orthorhombic NbN$_2$F$_5$ (Imm2)
functional: r2SCAN and r2SCAN+rVV10
remark: signs depend on the cell's orientation
r$_{23}$: 2.33 pm/V
r$_{13}$: 1.55 pm/V
r$_{33}$: 1.23 pm/V
r$_{42}$: 0.58 pm/V
r$_{51}$: 0.00 pm/V